Computed values

At the PBEsol level, the (110) surface of B2 RuAl (space group Pm-3m) (6.3 Å film) shows a mean distance to the nearest neighbour of 2.561 Å, a distance between the film's outermost nuclei of 4.189 Å and a shortest distance between two atoms of 2.552 Å.

At the PBE level, a (112̄0)-oriented surface of trigonal SrCeO₃ (space group P3m1) (t_film = 5.8 Å) shows a mean distance to the nearest neighbour of 2.223 Å, a distance between the film's outermost nuclei of 4.368 Å and a shortest distance between two atoms of 2.089 Å.

According to PBEsol, a (112̄0)-oriented surface of rhombohedral TiNbCN (space group R3m) (t_film = 9.2 Å) has a mean distance to the nearest neighbour of 2.075 Å, a distance between the film's outermost nuclei of 7.711 Å and a shortest distance between two atoms of 1.970 Å.

At the PBEsol level, a (001)-oriented film of MgAg₂ (thickness ≈ 10 Å, indexed as {0001} in the underlying hexagonal cell, Hg substituted for the outermost Ag) (remark: doubtful: the cells may differ in a second way, such as a distortion that only some of them made, so their differences needn't come from the stated change) shows a mean distance to the nearest neighbour of 2.848 Å, a height between the outermost atoms of 7.839 Å and a distance from a replaced site to the nearest atom of the rest of the film of 2.881 Å.

According to LDA, a (112̄0)-oriented surface of rhombohedral Ge₂SiC (space group R3m) (t_film = 8.8 Å) has a mean distance to the nearest neighbour of 2.001 Å, a distance between the film's outermost nuclei of 8.346 Å and a shortest distance between two atoms of 1.781 Å.

According to PBE, a (001)-oriented film of NiSi (≈8 Å thick, Si → Al substitution at the outermost Si sites) has a mean distance to the nearest neighbour of 2.283 Å, a height between the outermost atoms of 7.261 Å and a distance from a replaced site to the nearest atom of the rest of the film of 2.339 Å.

According to PBE, a (112̄0)-oriented surface of hexagonal delafossite CuScO₂ (t_film = 4.9 Å) has a mean distance to the nearest neighbour of 1.894 Å, a distance between the film's outermost nuclei of 3.118 Å and a shortest distance between two atoms of 1.840 Å.

At the PBEsol level, the (100) surface of In2Te5 (space group I4/m) (8.0 Å film) shows a mean distance to the nearest neighbour of 2.764 Å, a distance between the film's outermost nuclei of 7.209 Å and a shortest distance between two atoms of 2.737 Å.